crystal, symmetry, case, functional, remark, result
β-molybdenum monoboride, "Cmcm, #63", "+1.6% biaxial strain in the (001) plane, other dimensions held", r²SCAN, -, "density of states within about 0.2 eV of the Fermi level 0.461 states/eV per atom; mean Fermi velocity 5.768 10⁵ m/s; mean in-plane stress, positive in tension 11.16 GPa"
AcSBr, P4/nmm, -2.4% uniaxial strain along [001], r²SCAN+SOC, -, "energy relative to the unstrained cell 4.618 meV/atom; uniaxial stress, positive in tension -1.938 GPa"
lead monotelluride, "P63/mmc, #194", "+1.6% uniaxial strain along [11-20], other dimensions held", GAM, -, lowest optical phonon at the zone centre (negative if imaginary) -58.21 cm⁻¹
Ta3Nb2Zn, P4/mmm, -, SevenNet-l3i5 (machine-learned potential), -, bulk modulus 177 GPa
MgRh5, R32, -, HSE06, -, volume 13.8 Å³ per atom
Hf2SnSSe5, "P3m1, #156", -, HSE06, -, calculated band gap 1.08 eV
Zr2Pt2GaSb, I-42d, at 4 GPa, HSE06, -, lattice constant a 6.221 Å; lattice constant c 12.42 Å; density 10.56 g/cm³; mean distance to the nearest neighbour 2.658 Å; shortest distance from Ga to its first shell of neighbours 2.679 Å; longest distance from Ga to its first shell of neighbours 2.679 Å
Nb3Pd, "Pm-3n, #223", -, SCAN, -, density of states within about 0.4 eV of the Fermi level 1.041 states/eV per atom
LaOsH6, "R-3m, #166", on the lattice of ThOsH6, r²SCAN+SOC, -, magnetic moment 0.09 μB per atom
Sc2ZnSiO6, "R3, #146", -, GGA-PBEsol, -, bulk modulus 117 GPa
gallium(II) oxide, "Immm, #71", -, HSE06, -, calculated smallest direct gap 3.149 eV
BeZnS2, "P-4m2, #115", -, GGA-PBEsol, without LO-TO splitting, highest zone-center phonon 568 cm⁻¹
Ba2ZnTe2F2, "P-4m2, #115", +1.12% shear strain between [001] and [100], HSE06, -, calculated smallest direct gap 2.399 eV
AgS2, "Pa-3, #205", -, M11-L, -, density of states within about 0.4 eV of the Fermi level 0.513 states/eV per atom
Y3Sb2S, "P-3m1, #164", -, HISS, -, volume 26.6 Å³ per atom
Ti4InC2P, P-6m2, -, HSE06, -, volume 13.6 Å³ per atom